Simulation summary

| Formula | Symmetry | Case | Theory | Remark | Result |
|---|---|---|---|---|---|
| Ag2VNbO6 | Fm-3m | - | GLLB-SC | doubtful | mean electron effective mass 0.56 m_e |
| TaWMo2Se8 | P-6m2 | - | PET-OMat-S (machine-learned potential) | doubtful: it includes the strain energy of another functional's geometry | formation energy -0.65 eV/atom |
| ordered Zr0.5Ti0.5GeSi | F222 | - | LAK | doubtful: it includes the strain energy of another functional's geometry | formation energy -0.32 eV/atom |
| Sn4S2SeTe | Pm | -1% biaxial strain in the (001) plane | rev-vdW-DF2 | - | volume 27.2 Å³/atom |